Calculated properties

Li<sub>14</sub>MnCuO<sub>9</sub> in P3, no. 143, neutral Vac<sub>Li</sub> defect (site 3 of 6), 25 atoms per supercell, pure elements as reference | PBEsol (remark: doubtful: a reported test of magnetic order or of stability may not show what is said of it) | E<sub>form</sub> 1.54 eV